Calculated properties

monoclinic Y2ScHf3N6 in C2/m | r2SCAN | unscreened plasma energy of free electrons 6.06 eV | least unscreened plasma energy over polarisations 5.83 eV | lowest plasmon 2.51 eV | width of clear window above plasmon 0.53 eV | plasmonic quality −ε1/ε2 at 633 nm 5.2 | sunlight absorbed by an opaque piece 26 %
orthorhombic Mg3In2Al in Cmmm | r2SCAN | unscreened plasma energy of free electrons 9.04 eV | least unscreened plasma energy over polarisations 8.76 eV | lowest plasmon 12.01 eV | plasmonic quality −ε1/ε2 at 633 nm 0.91 | sunlight absorbed by an opaque piece 17 % | daylight through a 10 nm film 11 %
trigonal EuPdTeO6 in P312 | r2SCAN | unscreened plasma energy of free electrons 0.59 eV | lowest plasmon 0.46 eV | width of clear window above plasmon 0.02 eV | sunlight absorbed by an opaque piece 83 % | daylight through a 10 nm film 87 % | mean interband ε2 from 800 to 2500 nm 2.0
monoclinic Sr4Au2In5 in P2/m | r2SCAN | unscreened plasma energy of free electrons 4.00 eV | least unscreened plasma energy over polarisations 3.17 eV | lowest plasmon 10.66 eV | plasmonic quality −ε1/ε2 at 633 nm 0.81 | sunlight absorbed by an opaque piece 32 % | daylight through a 10 nm film 39 %
monoclinic Ca2Mg3Ga2 in C2/m | r2SCAN | unscreened plasma energy of free electrons 4.39 eV | least unscreened plasma energy over polarisations 2.73 eV | lowest plasmon 11.57 eV | plasmonic quality −ε1/ε2 at 633 nm 0.79 | sunlight absorbed by an opaque piece 31 % | daylight through a 10 nm film 29 %
L12-ordered Pt3Cu | r2SCAN | unscreened plasma energy of free electrons 6.62 eV | lowest plasmon 21.65 eV | plasmonic quality −ε1/ε2 at 633 nm 0.78 | sunlight absorbed by an opaque piece 22 % | daylight through a 10 nm film 18 % | mean interband ε2 from 800 to 2500 nm 62
tetragonal TaNbSi2Sb2 in P4mm | r2SCAN | unscreened plasma energy of free electrons 2.41 eV | least unscreened plasma energy over polarisations 2.31 eV | lowest plasmon 19.17 eV | sunlight absorbed by an opaque piece 52 % | daylight through a 10 nm film 20 % | width of hyperbolic range 0.00 eV
orthorhombic ZrPd6Au5 in Cmmm | r2SCAN | unscreened plasma energy of free electrons 4.60 eV | least unscreened plasma energy over polarisations 4.42 eV | plasmonic quality −ε1/ε2 at 633 nm 0.03 | sunlight absorbed by an opaque piece 38 % | daylight through a 10 nm film 18 % | width of hyperbolic range 0.00 eV
monoclinic Y2Pt6Sn in C2/m | r2SCAN | unscreened plasma energy of free electrons 3.49 eV | least unscreened plasma energy over polarisations 3.18 eV | lowest plasmon 12.43 eV | plasmonic quality −ε1/ε2 at 633 nm 0.01 | sunlight absorbed by an opaque piece 41 % | daylight through a 10 nm film 21 %
tetragonal PdIn4 in P4/mmm | r2SCAN | unscreened plasma energy of free electrons 7.33 eV | least unscreened plasma energy over polarisations 7.16 eV | lowest plasmon 11.36 eV | plasmonic quality −ε1/ε2 at 633 nm 1.2 | sunlight absorbed by an opaque piece 21 % | daylight through a 10 nm film 22 %
rhombohedral BaNi4As2 in R-3m | r2SCAN | unscreened plasma energy of free electrons 3.73 eV | least unscreened plasma energy over polarisations 1.35 eV | lowest plasmon 13.27 eV | plasmonic quality −ε1/ε2 at 633 nm 0.35 | sunlight absorbed by an opaque piece 45 % | daylight through a 10 nm film 40 %
filled skutterudite LaRu4Sb12 | r2SCAN | unscreened plasma energy of free electrons 1.78 eV | lowest plasmon 16.20 eV | sunlight absorbed by an opaque piece 51 % | daylight through a 10 nm film 17 % | mean interband ε2 from 800 to 2500 nm 8.4